DFT results

| compound | system | method | remark | result |
|---|---|---|---|---|
| amorphous indium zinc oxide with an atomic In:Zn ratio of 1:1 | random O atom, without defects | r2SCAN with half a core hole | such values missed their lab check; a learned potential made the glass | 1-standard-deviation spread in the center of gravity of the O K-edge absorption spectrum over 56 sites 0.30 eV; normalized first moment of the O K-edge XAS (528 to 548 eV, 1 eV broadening, aligned to the measured ZnO peak), averaged across the 3 sites with bonds to 2 In and 1 Zn 538.35 eV; normalized first moment of the O K-edge XAS (528 to 548 eV, 1 eV broadening, aligned to the measured ZnO peak), averaged across the 20 sites with bonds to 2 In and 2 Zn 538.58 eV; normalized first moment of the O K-edge XAS (528 to 548 eV, 1 eV broadening, aligned to the measured ZnO peak), averaged across the 13 sites with bonds to 3 In and 1 Zn 538.35 eV; 6-site mean of the normalised first moment M_1/M_0 of the O K-edge XAS for absorbers bonded to 4 In (528–548 eV integration window, 1 eV broadening, calibrated against the measured ZnO peak) 538.14 eV; normalized first moment of the O K-edge XAS (528 to 548 eV, 1 eV broadening, aligned to the measured ZnO peak), averaged across the 8 sites with bonds to 1 In and 3 Zn 538.64 eV |
| amorphous 2:1:2 indium-gallium-zinc oxide | hydroxyl's O at interstitial H (charge +1) | LAK with a full core hole on r2SCAN geometries | such values missed their lab check; a learned potential made the glass; some sites aren't minima in HSE06; some sites include a lasting rearrangement of the glass | 1-standard-deviation spread in the center of gravity of the O K-edge absorption spectrum over 28 sites 0.30 eV; 4-site mean of the normalised first moment M_1/M_0 of the O K-edge XAS for absorbers bonded to 2 In (528–548 eV integration window, 1 eV broadening, calibrated against the measured ZnO peak) 539.18 eV; normalized first moment of the O K-edge XAS (528 to 548 eV, 1 eV broadening, aligned to the measured ZnO peak), averaged across the 3 sites with bonds to 2 In and 1 Ga 539.79 eV; normalized first moment of the O K-edge XAS (528 to 548 eV, 1 eV broadening, aligned to the measured ZnO peak), averaged across the 6 sites with bonds to 2 In and 1 Zn 539.35 eV; normalized first moment of the O K-edge XAS (528 to 548 eV, 1 eV broadening, aligned to the measured ZnO peak), averaged across the 4 sites with bonds to 1 In and 1 Zn 539.42 eV; normalized first moment of the O K-edge XAS (528 to 548 eV, 1 eV broadening, aligned to the measured ZnO peak), averaged across the 4 sites with bonds to 1 In and 2 Zn 539.18 eV |